Computed values

Compound  Symmetry  Functional  ΔH_f [eV/atom]
CuMg8Mn7O24  P-1  r²SCAN+U  -2.2
KZnSiO2(BO3)  P212121  r²SCAN  -2.4
LiScHf4Zr15O39  P1  r²SCAN  -3.7
Pt2InSe3  P-3m1  r²SCAN  -0.5
HfSi2N4  R-3m  r²SCAN+rVV10  -1.3
ordered In0.75Ga0.25Bi  P-43m  r²SCAN+rVV10  0.1
Rb3V5O14  P31m  r²SCAN  -2.5
Ta3Al3C  Fd-3m  r²SCAN  -0.5